Calculated properties

When K2AgP (Cmcm) is calculated with DFT-HSE06, the net magnetic moment is 0.00 μB/atom.